crystal; space group; case; method; remark; surface formation energy [J/m^2]
Ga₂S₂Te (010); Cc, no. 9; d_slab = 6.9 Å; DFT (LDA); doubtful: it includes the strain energy of another functional's geometry; 0.6
InZnAgPd (110); F4̄3m, no. 216; d_slab = 9.0 Å; PET-OMat-S (machine-learned potential); -; 0.7
MnAl; Pm-3m; (110) surface, 18.5 Å film; LDA (VWN); doubtful: it includes the strain energy of another functional's geometry; 2.3
Pb₃TeO₄I₂ (010); Amm2, no. 38; d_slab = 11.4 Å; SevenNet-0 (machine-learned potential); -; 0.3
GaIrYLa (010); Amm2, no. 38; d_slab = 10.4 Å; r²SCAN+SOC; -; 1.0
GdAg2; I4/mmm; (101) surface, 13.7 Å film; DFT-PBEsol; -; 1.3
Ni₅Pd₇ (100); C2/m, no. 12; d_slab = 10.9 Å; MACE-MPA-0 (machine-learned potential); -; 1.6
Zr2MoGe6; C222; (001) surface, 20.6 Å film; DFT-PBEsol; -; 1.6
CaSn2S3; I4/mmm; (110) surface, 5.7 Å film; optB88-vdW; -; 0.4
Hg2ZnTe3; Cc; (010) surface, 13.5 Å film; DFT-HSE06; -; 0.2
AlCuSTe (010); Cc, no. 9; d_slab = 11.9 Å; PBEsol+D3(BJ); doubtful: it includes the strain energy of another functional's geometry; 0.8
Y3Pt2Ni; P4/mmm; (101) surface, 13.0 Å film; DFT-HSE06; doubtful: it includes the strain energy of another functional's geometry; 1.4
V₂Ta₂CN₃ (112̄0); P3m1, no. 156; d_slab = 7.8 Å; PET-OMat-S (machine-learned potential); -; 1.4
Ta₃HfSi₂ (110); Fmm2, no. 42; d_slab = 4.4 Å; PET-OMAD-S (machine-learned potential); -; 2.4
Cu₃Ni₃Ti₂ (101̄0); R32, no. 155; d_slab = 7.8 Å; DFT (LDA); doubtful: it includes the strain energy of another functional's geometry; 2.7
Zn₂AgPd₈ (100); C2/m, no. 12; d_slab = 6.5 Å; DFT-r2SCAN; -; 1.7
Ir₂B₃ (101̄0); P6₃/mmc, no. 194; d_slab = 8.0 Å; vdW-DF2; doubtful: it includes the strain energy of another functional's geometry; 1.3
Ni₂LaSi₂ (100); P4/nmm, no. 129; d_slab = 8.1 Å; DFT-r2SCAN; -; 1.4
HgZn4Se2Te3; R3m; (11-20) surface, 8.5 Å film; AM05; doubtful: it includes the strain energy of another functional's geometry; 0.2
InIr₂Zr (100); I4/mmm, no. 139; d_slab = 8.6 Å; DFT-HSE06; doubtful: it includes the strain energy of another functional's geometry; 2.2
AlRh₂Ta (110); P4/mmm, no. 123; d_slab = 4.1 Å; r²SCAN+SOC; -; 2.5
TlCdSbCl6; P312; (11-20) surface, 13.7 Å film; DFT-PBEsol; -; 0.1
scheelite-type CaMoO4; I41/a; (101) surface, 4.7 Å film; DFT-r2SCAN; -; 0.5
V3Ru2; P4/mmm; (110) surface, 4.2 Å film; r²SCAN+rVV10; -; 3.0
PdTiGe (101̄0); P6₃mc, no. 186; d_slab = 10.9 Å; DFT-r2SCAN; -; 1.9
SrRhO6I; P312; (11-20) surface, 5.2 Å film; r²SCAN+rVV10; -; 1.0
CaSrGe (100); P4/nmm, no. 129; d_slab = 7.3 Å; DFT-PBEsol; -; 0.7
BiNiTe (112̄0); P3m1, no. 156; d_slab = 8.0 Å; r²SCAN+rVV10; doubtful: it includes the strain energy of another functional's geometry; 0.8
MgZnIn; P-6m2; (11-20) surface, 13.9 Å film; DFT-PBEsol; -; 0.7
SnFeNbLi (110); F4̄3m, no. 216; d_slab = 8.6 Å; SevenNet-l3i5+D3(BJ) (machine-learned potential); -; 1.7
Ag3AsS4; I-42m; (100) surface, 8.4 Å film; DFT-PBEsol; -; 0.4
Fe₄Mn (001); Fmmm, no. 69; d_slab = 9.9 Å; DFT-r2SCAN; -; 2.7